F3Li3O3W (R3) | GGA-PBEsol | K_0: 64 GPa
HfSnS4 (Cm) | vdW-DF3-opt1 | atomic volume: 22.5 A^3/atom